crystal  space group  case  method  remark  result
β-Si3N4  P63/m  Ir on Si's site, charge -1, spin 1, about Cs symmetry, nucleus: Si with 4 N at 1.66 to 1.76 Å, 2.98 Å from the atom with the most spin, mean of 2 alike  r2SCAN on HSE06 geometries  the ground state is unsure; the isotropic part lacks core polarization  Fermi-contact hyperfine coupling a for silicon-29 -8.17 MHz; anisotropic ²⁹Si hyperfine constant b (A∥ = a + 2b) 0.66 MHz
amorphous Ga-Zn-O with Ga:Zn = 1:2  -  O atom (bonded to 4 Zn; 2.90 Å from the defect) at an O vacancy holding two H (charge 0; as two H on metals; the missing O was bonded to 1 Ga and 3 Zn; nearest metals Zn at 2.0 Å, Ga at 2.2 Å, Zn at 2.3 Å, Zn at 2.3 Å and Ga at 3.3 Å)  r²SCAN  such values missed their lab check; a learned potential made the glass  ¹⁷O quadrupolar coupling constant C_Q 2.52 MHz; electric field gradient asymmetry parameter 0.48
polar orthorhombic (Pca21) Hf0.5Zr0.5O2 with Sr on 3.12% of the cation sites and Ta on 6.25% of the cation sites  -  stress-free, one quasi-random Zr15Hf14Ta2SrO64 cell, single domain, axis 1 the long one and 3 along the polarization as counted from fluorite  HSE  not checked against measurements  e33 -1.35 C/m2; e31 -2.14 C/m2; e32 -1.61 C/m2; e15 -0.30 C/m2; e24 0.66 C/m2
rhombohedral LaAlO3  R-3c  F on O's site next to a vacancy of O, in the lowest form on its migration path  GGA-PBEsol  rough, as the host's stress is far from linear; a rival form or path lies close; the pair may not be bound; not checked against measurements  ΔV_rel (q = +1, E_F = E_V) -0.4 Å3; relaxation volume (charge state +1, electron reservoir at the CBM) -1.6 Å3
CH3CH2O adsorbate on Ru(0001) predosed with 2.9 tmm per square nanometre  -  1.02 nm² cell, tmm: trimethylenemethane  rev-vdW-DF2  -  shortest O–Ru bond length between adsorbate and surface 2.15 angstrom; longest C–H bond in the adsorbed species 1.11 angstrom; intramolecular C–C bond length of the adsorbed species 1.52 angstrom; C–O bond length in the adsorbate 1.43 angstrom
adsorbate-free Si(001)-2×1 with SB steps in the rebonded configuration  -  reaction NH3(g) → NH2* + H* (dissociative adsorption) at the two atoms of the upper terrace's last dimer (bare Si and bare Si), 4.73 nm² simulation cell  rev-vdW-DF2//r2SCAN+rVV10  r2SCAN+rVV10 missed its lab check on barriers; the steps were kept buckled, though a level form with spins is lower in some methods  ΔE‡ (from the adsorbed state) 1.03 eV; E_TS relative to separated reactants -0.40 eV; backward reaction barrier 1.58 eV
α-cristobalite SiO2(101) with a single-silanol surface concentration of 4.9 × 10¹⁴ cm⁻²  -  reaction O-AlMeCl* + H → O-AlCl* + CH4 (ligand's removal by a hydrogen atom; following O-H* + AlMe2Cl → O-AlMeCl* + CH4; the grafted Al is bonded to one O and one OH of the surface), computational cell spanning 1.63 nm^2  transition-state theory on r2SCAN+rVV10  not checked against measurements  decadic logarithm of the rate of passage over the barrier (s⁻¹ per empty site) starting from gas at 1 Torr and 100 °C -6.3; decadic logarithm of the rate of passage over the barrier (s⁻¹ per empty site) starting from gas at 1 Torr and 200 °C -3.9; decadic logarithm of the rate of passage over the barrier (s⁻¹ per empty site) starting from gas at 1 Torr and 300 °C -2.3; decadic logarithm of the rate of passage over the barrier (s⁻¹ per empty site) starting from gas at 1 Torr and 400 °C -1.2
NiF2 (110) surface  -  top Ni atom (originally bonded to 5 F) carrying 1 Me2amd (the surface has 1 F fewer; Me2amd = N,N'-dimethylacetamidinate), in-plane supercell area: 1.20 nm2  r2SCAN+rVV10  -  Bader charge of the Ni atom 1.41 e; net Bader charge of all ligands -0.42 e; outward displacement Δz of the nickel atom 0.06 angstrom; shortest Ni–surface bond length 2.01 angstrom; number of bonds still linking the Ni atom to the surface 5
Ge dangling bond with two Ge and one Si back-bond near the SiO2/Si0.25Ge0.75(001) interface, the Si0.25Ge0.75 relaxed  -  0.5 Å into the Si0.25Ge0.75 from interface 2, total charge 0, reaction: Ge• + H2O → Ge-OH + H  r2SCAN+rVV10  one path at one site in one model; the released atom ends up bonded, not free; an end point may not be fully relaxed; the path dips below its end; not checked against measurements  reaction energy 1.55 eV
the aqueous reaction Si(OH)3(N(CH3)(SiH3)) + HF → SiH3(NHCH3) + SiF(OH)3  -  undissociated molecules at 1 mol/L in pure water, no explicit solvent  DLPNO-CCSD(T)/CBS//B3LYP-D4 plus ωB97M-V/SMD solvation  checked against only a few measurements; the continuum hydrates HF too weakly  reaction free energy at 25 °C -78.4 kJ/mol
gas-phase oxidative addition Pt(CH3)2(cod) + Cl2 → Pt(CH3)2(cod)Cl2  -  cod: 1,5-cyclooctadiene  transition-state theory with Eckart tunneling on ωB97M-V//ωB97X-D3(BJ)  this method missed its lab check on rates; may be far slower at low pressure  log10 of the per-collision reaction probability at 100 °C in the high-pressure limit -19.2; log10 of the per-collision reaction probability at 200 °C in the high-pressure limit -16.1; log10 of the per-collision reaction probability at 300 °C in the high-pressure limit -14.0; log10 of the per-collision reaction probability at 400 °C in the high-pressure limit -12.6
a-HfO2 between two Ti3AlC(001) contacts  -  O atom (bonded to 3 Hf at 2.03 to 2.29 Å; 3.3 Å from the defect's centre; 4.4 Å into the amorphous HfO2 from the electrode's outer plane) at interstitial O (1.8 Å into the amorphous HfO2 from the electrode's outer plane) in a stack  LAK ΔSCF on r2SCAN geometries  atoms' shifts narrowly missed their lab check; one small model of the interface; the stack's own moments are left out; the oxide's binding energies are probably too high  O 1s BE (vs. E_F, calibrated to one measured line) 531.68 eV